{"compound": "Tl2HgCdInTa3O14", "space_group": "C2/m", "method": "r²SCAN+rVV10", "net magnetization [μ_B/atom]": 0.00}